First-principles data

r²SCAN gives cubic AlZnAgSc (No. 216) (remark: without LO-TO splitting) a highest optical phonon frequency at Γ of 243 cm^-1.

SOGGA11 predicts that trigonal GaAuTe$_{2}$ (No. 156) (remark: doubtful: it includes the strain energy of another functional's geometry) has a formation energy per atom of 0.02 eV per atom.